{"compound": "matlockite (PbFCl)", "space_group": "P4/nmm", "system": "+1.5% biaxial strain in the (001) plane", "method": "GLLB-SC", "CBM effective mass [m_0]": 0.51}
{"compound": "Fe2Cu2InAl", "space_group": "P-6m2", "system": "at 5 GPa", "method": "GGA-PBE", "magnetic moment per atom [Bohr magnetons per atom]": 0.73}
{"compound": "tantalum molybdenum sulfide (TaMoS₄)", "system": "nanosheet, -0.5% uniaxial strain in its plane, at right angles to a shortest lattice vector", "method": "PBE+SOC", "theoretical electronic band gap [eV]": 0.00}
{"compound": "tin lead silicide (Sn₄Pb₉Si₃)", "space_group": "P3m1", "method": "PET-MAD-S 1.6 (machine-learned potential)", "remark": "without LO-TO splitting", "highest-frequency Γ mode without LO–TO splitting [cm^-1]": 407}
{"compound": "strontium ruthenium tin oxide (Sr₂RuSnO₆)", "space_group": "P4/mcc", "method": "SevenNet-0 (machine-learned potential)", "highest Γ-point phonon frequency of the simulation cell [cm^-1]": 709.4, "energy relative to the I4/m ordering [meV per atom]": -8.956}
{"compound": "magnesium zinc oxide (Mg₃ZnO₄)", "space_group": "P4/mmm", "system": "at 20 GPa", "method": "DFT-LDA", "atomic volume [Å^3/atom]": 8.4}
{"compound": "Nb2RuIrO8", "space_group": "Cmmm", "system": "-1.5% uniaxial strain along [010]", "method": "GGA-PBE", "cell parameter a [Å]": 6.577, "b lattice parameter [Å]": 6.573, "lattice constant c [Å]": 6.304, "crystal density [g/cc]": 7.398, "average distance from each atom to its closest neighbor [Å]": 2.010, "shortest center-to-vertex distance in the O coordination polyhedron [Å]": 2.005}
{"compound": "SnGe₄Si", "space_group": "P3m1", "method": "r²SCAN", "remark": "doubtful", "shear modulus (VRH average) [GPa]": 46.79, "Hill-averaged Young's modulus [GPa]": 113.7, "second-order elastic constant C11 [GPa]": 132.4, "second-order elastic constant C12 [GPa]": 35.55, "second-order elastic constant C13 [GPa]": 28.77, "second-order elastic constant C33 [GPa]": 148.6}
{"compound": "V3Mn3Sn2", "space_group": "Amm2", "system": "-0.8% biaxial strain in the (001) plane", "method": "DFT-LDA", "remark": "doubtful", "theoretical electronic band gap [eV]": 0.00}
{"compound": "CuGaSiO₄", "space_group": "C2/m", "method": "r²SCAN", "atomic volume [Å^3/atom]": 10.2}
{"compound": "copper zinc oxide (Cu₂ZnO₄)", "space_group": "I4₁/a", "system": "+1% biaxial strain in the (110) plane", "method": "GGA-PBEsol", "lattice constant c [Å]": 8.140, "crystal density [g/cc]": 5.949, "average distance from each atom to its closest neighbor [Å]": 1.869, "shortest center-to-vertex distance in the Cu coordination polyhedron [Å]": 1.846, "distance from Cu to its farthest first-shell neighbor [Å]": 1.863, "ε_zz (z normal to the (110) plane) [%]": -1.504}
{"compound": "Pt3NiGe2Si2", "space_group": "Pm", "system": "+3% biaxial strain in the (100) plane", "method": "GGA-PBE", "atomic volume [Å^3/atom]": 16.0}